Simulation summary

rhombohedral lanthanum ferrite (No. 167), +2% uniaxial deformation along [11-20], cell otherwise fixed; r2SCAN (remark: doubtful: the cells may differ in a second way, such as a distortion that only some of them made, so their differences needn't come from the stated change); shortest La–X distance (X in the first shell) 2.399 Å; maximum distance from La to its first-shell neighbors 2.998 Å
La3Pd2Ge4 (No. 12); r2SCAN; shortest La–X distance (X in the first shell) 3.240 Å; maximum distance from La to its first-shell neighbors 3.367 Å
La4AgS7 (No. 12); r2SCAN; shortest La–X distance (X in the first shell) 2.752 Å; maximum distance from La to its first-shell neighbors 3.509 Å
La2FeAlO6 (No. 12); r2SCAN; shortest La–X distance (X in the first shell) 2.406 Å; maximum distance from La to its first-shell neighbors 2.537 Å
BaSrLaTaO6 (No. 8); HSE06; shortest La–X distance (X in the first shell) 2.365 Å; maximum distance from La to its first-shell neighbors 2.404 Å